Calculated properties

1. CuSnSb (11-20) (P3m1), 8.1 Å film: DFT (LDA) (remark: doubtful: it includes the strain energy of another functional's geometry) γ_surf 0.93 J/m^2
2. GdGa2 (11-20) (P6/mmm), 4.2 Å film: DFT-r2SCAN (remark: doubtful: it includes the strain energy of another functional's geometry) γ_surf 1.35 J/m^2
3. Y2ScGe2 (P4/mbm), (100) surface, 3.6 Å film: SevenNet-0 (machine-learned potential) γ_surf 1.28 J/m^2
4. Ba2PtAl (11-20) (R3m), 4.4 Å film: DFT (LDA) (remark: doubtful: it includes the strain energy of another functional's geometry) γ_surf 0.52 J/m^2